Simulation summary

RPBE + Boltzmann transport with electron-phonon scattering run on L12 Al3Sc [Pm-3m] (remark: the same calculation in r2SCAN missed its lab check) finished: intrinsic (phonon-limited) resistivity ρ at 295 K = 7.24 uOhm cm, λ_mfp at 295 K, from ρλ/ρe-ph = 18.4 nm
r²SCAN+rVV10 run on SiH4 adsorbed at a fluorinated α-Al2O3(0001) surface carrying 5.1 singly coordinated and 5.1 bridging F atoms per nm², undissociated, 0.73 molecules/nm² finished: Bader charge on the adsorbate (net, positive for electron loss) = 0.03 e, adsorption-induced vacuum level shift = -0.24 eV